YScIrNi (F-43m), neutral Ni-on-Ir antisite, 32-atom cell, from the pure elements by PET-OMat-S (machine-learned potential) -> defect formation energy 1.10 eV